Computed values

Compound	Symmetry	Case	Method	Remark	Lateral strain normal to both the load axis and [2-1-10] at 8% axial compression [%]	Lateral strain normal to both the load axis and [2-1-10] at 10% axial compression [%]	Lateral strain normal to both the load axis and [2-1-10] at 12% axial compression [%]	Lateral strain normal to both the load axis and [2-1-10] at 14% axial compression [%]	Lateral strain normal to both the load axis and [2-1-10] at 16% axial compression [%]	Lateral strain normal to both the load axis and [2-1-10] at 18% axial compression [%]
rhombohedral GeTe	R3m	polar rhombohedral structure, in compression along [0001], other stresses relaxed	r2SCAN meta-GGA	past the first instability in r2SCAN	1.5	2.0	2.6	3.3	4.1	5.0